Calculated properties

We ran HSE03 on Hf3Pb in Pm-3n, no. 223 and found that its density of states within about 0.2 eV of the Fermi level is 1.005 states/eV per atom.
We ran r2SCAN on LaPtNiIn2 in P4/nmm, no. 129 (on the lattice of LaPtPdIn2) (remark: doubtful) and found that its density of states within about 0.2 eV of the Fermi level is 0.677 states/eV per atom.
When Nb2Se in P4/nmm, no. 129 (+2% biaxial strain in the (001) plane) is calculated with r²SCAN+rVV10, the density of states within about 0.2 eV of the Fermi level is 0.559 states/eV per atom.
We ran PBEsol on ordered HfSb0.5As0.25P0.25 in P-3m1, no. 164 and found that its density of states within about 0.2 eV of the Fermi level is 0.216 states/eV per atom, its shear modulus (Hill average) is 68.49 GPa, its Young's modulus (Hill average) is 174.2 GPa, its elastic constant C11 is 180.3 GPa, its elastic constant C12 is 87.62 GPa and its elastic constant C13 is 102.8 GPa.